Q: What does r2SCAN meta-GGA give for an In atom (with a share of the trapped electrons; neighbours O at 2.13, 2.19, 2.21, 2.28 and 2.41 Å; nearest metal Ga at 2.63 Å; 1.92 Å from the defect) at an O vacancy (charge 0; the missing O was bonded to 1 In and 2 Ga; nearest metals Ga at 1.5 Å, In at 1.9 Å, Ga at 2.2 Å, Ga at 3.4 Å and Ga at 3.5 Å) in amorphous In-Ga-Zn-O (In:Ga:Zn = 3:2:1) (remark: such values missed their lab check, which had only other elements; a learned potential made the glass)?
A: The ¹¹⁵In C_Q is -224 MHz and the η$_Q$ is 0.62.

Q: What does rev-vdW-DF2 give for a bilayer of GaSe-type GaInS2 (S-Ga-In-S from the bottom) on HfSe2 sliding from AbC AbbA to AbC BccB stacking (sites lettered from the bottom, anions in capitals, strained to a common lattice) (remark: not checked against measurements; sensitive to the choice of valence shells)?
A: The interlayer binding energy (in AbC AbbA stacking) is 17.86 meV/Å², the sliding barrier per unit cell out of AbC AbbA stacking is 27.51 meV per unit cell, the ΔE$_{slide}$/A out of AbC AbbA stacking is 2.278 meV/Å², the sliding energy barrier per cell from AbC BccB stacking is 6.45 meV per unit cell and the peak interlayer shear stress (out of AbC AbbA stacking) is 458 MPa.

Task: estimate the DD-PBE0 on HSE06 geometries result for the ($\mathrm{v_{C}}$–$\mathrm{v_{C}}$) defect complex in diamond (C) (charge -1, spin 1/2, about Cs symmetry, nucleus: C with 3 C at 1.50 to 1.51 Å, 3.05 Å from the atom with the most spin) (remark: may be spin-contaminated).
Answer: carbon-13 contact hyperfine coupling 141 MHz, axial component b of the carbon-13 hyperfine tensor (A∥ = a + 2b) 38.5 MHz and net unpaired spin inside the atomic Voronoi polyhedron 0.378 electrons

Q: What does r2SCAN meta-GGA give for the ($\mathrm{v_{O}}$–$\mathrm{In_{Zn}}$) defect complex in wurtzite ZnO (net spin 0 μB at charge +3 and 1 μB at charge +2, in a metastable form at charge +2) (remark: one charge is never the lowest (negative U); the pair isn't bound at some charges; one charge would lose its carrier to a band; from an extrapolated curve; such values missed their lab check)?
A: The lattice relaxation energy in charge state +2, starting from the relaxed structure of charge state +3 is 1.24 eV.

Q: What does r2SCAN meta-GGA give for B on Ge's site next to P on Ge's site in zinc-blende SiGe (F-43m) (an ordered alloy, charge 0, Cs symmetry, local vibrational mode: the 10th highest of 10, in a phonon gap) (remark: its lab check passed, but had no case like this)?
A: The harmonic frequency is 250 1/cm.

Q: What does rev-vdW-DF2 give for Hf(CH3)2Cp2 adsorbed on Si-terminated HfSi(210) (axes b < c < a)?
A: The shortest interfacial C–Hf bond, adsorbate C to surface Hf is 2.76 Å, the longest intra-adsorbate Hf-C bond length is 2.53 Å and the largest C-C bond length inside the adsorbate is 1.43 Å.

Task: estimate the DD-PBE0 on HSE06 geometries result for the ($\mathrm{Si_{Zr}}$–$\mathrm{Mg_{Zr}}$) defect complex in monoclinic ZrO$_2$ (P2$_1$/c) (charge -1, spin 1/2, about C1 symmetry, nucleus: Zr with 7 O at 2.04 to 2.30 Å, 2.15 Å from the atom with the most spin) (remark: this charge is never the stable one; the isotropic part is numerically unsure by about 3 MHz; the isotropic part lacks core polarization).
Answer: isotropic hyperfine parameter a for zirconium-91 8.41 MHz

Q: What does DD-PBE0 + transition-state theory with r²SCAN prefactors give for interstitial H in amorphous In-W oxide (In:W = 14:1) (156-atom sample no. 3) (remark: a learned potential made the glass; the activation energy is too high, to judge by measurements on In-Ga-Zn oxides)?
A: The log₁₀(D / cm² s⁻¹) in charge state +1 at 100 °C is -19.0, the log₁₀(D / cm² s⁻¹) in charge state +1 at 200 °C is -15.4, the log₁₀(D / cm² s⁻¹) in charge state +1 at 300 °C is -13.1 and the log₁₀(D / cm² s⁻¹) in charge state +1 at 400 °C is -11.4.